[rev-vdW-DF2] inward diffusion of S at the stepped Mo(321) surface, 1.8 S atoms/nm², from its most stable site on the surface to that 2.15 to 4.3 Å deep (remark: not checked against measurements; rough, as the saddle is mainly a motion of other atoms; the saddle leads to a state with a displaced host atom): zero-point correction to the barrier = 0 eV, rate prefactor (300 °C) = 2.9e+12 s⁻¹
[rev-vdW-DF2] outward F diffusion at Cu(111), least tightly bound of 3 adsorbed F per cell (5.9 per nm²), returning to its most stable surface site from its most stable site up to 2.15 Å below, with the others kept on the surface (remark: not checked against measurements; a host atom moved far off its site; metastable, as a structure with another adatom moved lies lower; a lower route may have been missed; rough, as the saddle is mainly a motion of other atoms; the saddle leads to a state with another adatom moved): zero-point correction to the barrier = -0.01 eV, rate prefactor (300 °C) = 3.5e+12 s⁻¹